Ti2CaBaO6 (space group P4/mmm, no. 123), same cell size and shape as BaSrTi2O6 by RPBE → calculated lowest direct bandgap 2.020 eV
rhombohedral BaTiO3 (space group R3m), +1.5% uniaxial strain along [0001] by DFT-PBEsol → calculated lowest direct bandgap 2.689 eV [experimental value: unstrained BaTiO3 (P4mm): smallest direct gap 3.05 eV (298 K, optical absorption)]